| formula | symmetry | system | functional | remark | harmonic average of the effective mass of holes over crystal directions [m_e] |
|---|---|---|---|---|---|
| InGaO3 | R-3 | - | PBEsol | - | 1.835 |
| MnBr2 | C2/m | -0.8% biaxial strain in the (001) plane | LDA | doubtful | 1.424 |
| monoclinic KSbS2 | C2/c, No. 15 | [001], [010] shear strain component = +3.38% | PBE | - | 1.000 |
| ScInN2 | P4/mmm | - | LDA | doubtful | 0.525 |
| CdI2-type hafnium diselenide | - | +3% (0001) biaxial strain | LDA | doubtful: the gap is so narrow that the bands may be inverted | 0.398 |
| rhombohedral Al2TeSe | R3m, No. 160 | - | optB88-vdW | - | 0.348 |
| tetragonal PbTiO3 | P4mm | +2% biaxial strain in the (110) plane, other dimensions held | mBJ | - | 0.635 |
| Pb2HfSnO6 | P4/mmm | - | PBEsol | doubtful | 1.633 |